gas-phase reaction BH3(PH3) → BH3 + PH3
functional: ωB97M(2)//PBE0-D3(BJ)
remark: this method missed its lab check
DH_298 (bond dissociation enthalpy): 95.3 kJ/mol

β-Si3N4(0001) with 6.0 NH2 and 6.0 NH per nm², Al atom (bonded to 3 Cl, and to N of the surface) of intact adsorbed AlCl3, coverage 0.67 per nm²
functional: PBEsol ΔSCF on r2SCAN+rVV10 geometries
remark: its lab check passed, but had no case like this; its calibration, in a metal, may not carry over
E_B(Al 2p3/2) (adsorbate-free surface E_vac = 0, calibrated to one experimental line): 78.68 eV

an O vacancy with added H near the interface of amorphous SiO2 on amorphous InGaZnO4, 1.3 Å into the amorphous InGaZnO4 from interface 1
functional: r²SCAN
remark: one site in one model; shallow levels aren't counted; the passivant doesn't stay bonded at the defect; includes a wider rearrangement of the stack
thermodynamically stable charge state for all Fermi levels in the gap of amorphous InGaZnO4: 3 e

monoclinic HfO2, substitutional F on the O site next to interstitial H (F_O–H_i), charge +1, spin 1/2, on the O site with 3 Hf at a mean 2.08 Å, about C1 symmetry, nucleus: O with 4 Hf at 2.12 to 2.29 Å, 2.13 Å from the atom with the most spin
functional: HSE
remark: this charge is never the stable one
smallest-magnitude principal value of the ¹⁷O hyperfine tensor: 3.28 MHz
intermediate-magnitude principal value of the ¹⁷O hyperfine tensor: 4.79 MHz
¹⁷O A-tensor eigenvalue of largest magnitude: -17.1 MHz
core contribution to the ¹⁷O Fermi contact term: 4.03 MHz

gas-phase reaction P(NiPr2)3 → PH(NiPr2)2 + iPrN=CMe2
functional: transition-state theory on ωB97M(2)//PBE0-D3(BJ)
remark: not checked against measurements
log10 of the HPL rate constant k∞ in s⁻¹ at 200 °C: -21.8
log10 of the HPL rate constant k∞ in s⁻¹ at 300 °C: -15.6
log10 of the HPL rate constant k∞ in s⁻¹ at 400 °C: -11.1

Ta2N in No. 164, randomly placed Cu atoms on Ta sites, concentration 5% on the tantalum sublattice, 3.0 per 100 sites overall
functional: GGA-PBEsol
r.m.s. atomic displacement √⟨u²⟩ relative to the lattice sites: 0.09 Å
largest principal strain against the perfect crystal at equal volume (in any cell, uncertain by up to 2 points): 1.0 %

NbN in No. 225, pure shear stress on the (001) plane in the [110] direction
functional: r²SCAN
remark: in r2SCAN the structure is unstable, or nearly so, even before it's strained
Cauchy shear stress at 38.5% shear strain: 27.4 GPa
Cauchy shear stress at 42% shear strain: 29.0 GPa
Cauchy shear stress at 43.7% shear strain: 29.3 GPa
Cauchy shear stress at 45.5% shear strain: 29.0 GPa

1T-HfS2 in No. 164, interstitial Ta (Ta_i)
functional: r2SCAN+rVV10
remark: this charge state isn't settled
Bader charge of the Ta atom in charge state +3: 1.89 e

cubic BAs in No. 216, substitutional Ru on the B site (RuB), q = +1
functional: GGA-PBEsol
remark: from a small supercell, whose images affect the defect strongly
Ru–As distance to the 4 nearest As neighbors: 2.28 Å
force constant k of the Ru–As stretch (4 nearest As atoms): 15.4 eV/Å²

the reaction SiCH3* + H* → CH4* + Si* on Si-terminated ZrSi2(021) (axes c < a < b)
functional: optB88-vdW//rev-vdW-DF2
remark: the same calculation in rev-vdW-DF2 missed its lab check
activation energy relative to the separately adsorbed reactants: 2.48 eV

gas-phase reaction SiH2(AsH3) → SiH2 + AsH3
functional: a collision-limit estimate on r2SCAN-D4//PBE0-D3(BJ)
remark: not checked against measurements; a species has a lower, rearranged form
log₁₀ of the upper-bound high-pressure-limit rate coefficient in s⁻¹ at 200 °C: 6.1
log₁₀ of the upper-bound high-pressure-limit rate coefficient in s⁻¹ at 300 °C: 7.9
log₁₀ of the upper-bound high-pressure-limit rate coefficient in s⁻¹ at 400 °C: 9.1

perovskite CdSnO3, stress-free, space group Pnma, pseudocubic axes a ≤ b ≤ c
functional: r2SCAN+rVV10
remark: not checked against measurements
mean bridging-anion bond angle between neighbouring octahedra: 143.2 °
largest deviation of α, β or γ from 90°: 1.3 °

gaseous iPr-fmd, name: the neutral radical of the N,N'-diisopropylformamidinato ligand
functional: r2SCAN-D4//ωB97X-D3(BJ)
remark: this method's mean absolute error is over its lab check's limit
adiabatic electron affinity (EA_a): 1.87 eV

Cu in No. 225, (5 3 -1) surface, miscut from (110), without reconstruction
functional: RPBE on rescaled PBEsol geometries
remark: not checked against measurements
work function Φ: 4.17 eV

formation of cyclo[C(CH2CH3)CH2CH2CHCHCH]* and H* from cyclo[C(CH2CH3)CH2CH2CH2CHCH]* on the Mo(321) facet
functional: optB88-vdW//rev-vdW-DF2
remark: not checked against measurements
reaction energy with each species adsorbed separately: -0.38 eV

Ga-Zn-O in the amorphous phase (Ga:Zn at. ratio 1:1), Zn atom (with a share of the trapped electrons; neighbours O at 1.98, 1.98 and 2.29 Å; nearest metal Zn at 2.51 Å; 2.93 Å from the defect) at interstitial H (charge -1; as a hydroxyl; nearest metals Ga at 2.3 Å, Zn at 2.5 Å, Zn at 2.8 Å, Zn at 2.9 Å and Zn at 3.0 Å)
functional: HSE06 on r2SCAN geometries
remark: such values missed their lab check; a learned potential made the glass; metals trap two of the electrons, and in HSE06 such forms are almost never as stable as charge +1; includes a lasting rearrangement of the glass
⁶⁷Zn NQCC (C_Q): 24.9 MHz
asymmetry parameter of the nuclear quadrupole interaction: 0.62

Ca-Ge codoped zincblende GaN with 16.7% and 16.7% of the cations replaced, respectively, zero stress, one Ga32Ca8Ge8N48 special quasirandom structure (SQS)
functional: r2SCAN+rVV10
remark: not checked against measurements
total energy relative to the wurtzite structure: 31.3 meV per formula unit

gas-phase dissociative ionization e⁻ + TiCl4(PMe3) → TiCl3(PMe3)⁺ + Cl + 2 e⁻
functional: r2SCAN-D4//ωB97X-D3(BJ)
remark: not checked against measurements
thermochemical threshold at 0 K: 10.14 eV

amorphous-phase In2O3, In atom (bonded to 6 O; 2.71 Å from the defect) at interstitial H (charge -1; as a hydroxyl; nearest metals In at 2.6 Å, In at 2.7 Å, In at 2.7 Å, In at 2.8 Å and In at 2.9 Å)
functional: r²SCAN
remark: not checked against measurements; a learned potential made the glass; it may ionize in a larger cell; metals trap two of the electrons, and in HSE06 such forms are almost never as stable as charge +1; without the cell's charged background, about 0.2 eV higher per unit of positive charge; with the core hole its sign may differ
initial-state In 1s core-level binding energy shift relative to the In average in the defect-free film: -0.49 eV
In 1s binding energy shift without final-state effects, relative to the same atom in the absence of the defect: -0.24 eV

amorphous In-Ga-Zn-O (In:Ga:Zn = 1:3:2), In atom (bonded to 5 O; 3.41 Å from the defect) at interstitial H (charge +1; as a hydroxyl; nearest metals Ga at 2.5 Å, Zn at 2.6 Å, Zn at 2.6 Å, Zn at 2.7 Å and Zn at 2.7 Å)
functional: HSE06 on r2SCAN geometries
remark: such values missed their lab check, which had only other elements; a learned potential made the glass
¹¹⁵In quadrupolar coupling constant C_Q: 345 MHz

the reaction cyclo[C(CC)CHCHCCHCH]* → cyclo[C(CC)CCHCCHCH]* + H* on Ru(10-11)
functional: r2SCAN+rVV10//rev-vdW-DF2
remark: the same calculation in rev-vdW-DF2 missed its lab check
barrier height from the adsorbed reactant to the transition state: 0.82 eV

3-atom Ni cluster on CH3-terminated Si(111), with one CH3 per top-layer Si atom, without surface reaction
functional: r2SCAN+rVV10
remark: this method missed its lab check; an atom lies within the surface; may include a change of the surface itself; the flat form isn't level
energy of the heaped or upright form less the flat-lying form: 1.53 eV

Sb_3 cluster on low-cristobalite SiO2(101) with 4.9 single silanol groups per square nanometre, without surface reaction
functional: r2SCAN+rVV10
remark: this method missed its lab check; the flat form isn't level
energy of the heaped or upright form less the flat-lying form: 0.10 eV

the reaction CH3NH2* → CH3* + NH2* on Co/Si-terminated CoSi(100)
functional: RPBE//rev-vdW-DF2
remark: only an estimate, as no saddle converged
barrier height from the adsorbed reactant to the transition state: 1.95 eV
energy of the activated complex relative to the reactant in the gas phase: 1.13 eV